Formula	Space group	System	Theory	Remark	Surface energy [J/m2]
Y2C2Te	C2/c	(31-1) facet	r²SCAN+rVV10	-	0.8
niobium aluminum antimonide Nb6AlSb	Pm-3	(110) facet	DFT (r2SCAN)	-	2.1
LaSc2O4	Cmcm	(131) surface	r²SCAN+rVV10	-	1.3
zirconium copper silicide Zr2CuSi2	C2/m	(311) facet	r²SCAN+rVV10	-	2.2
FeIr4 intermetallic	I4/m	(101) facet	DFT (r2SCAN)	-	2.9
Ca3Au3In intermetallic	Pnma	(102) facet	DFT-PBEsol	-	0.9
γ-TaON	-	(010) facet	DFT (r2SCAN)	-	1.1
Ca2In intermetallic	Pnma	(210) facet	r²SCAN+rVV10	-	0.8
Bi3GeSe6	Cmc21	(221) facet	r²SCAN+rVV10	-	0.3
calcium aluminum oxide CaAl2O4	Fd-3m	(311) facet	r²SCAN+rVV10	perhaps lowered by a distortion	1.2
C14 MgIr2	-	(10-13) facet	DFT (r2SCAN)	-	2.0
LiCa7(O2)8	P1	(100) facet	DFT (r2SCAN)	may be polar	0.5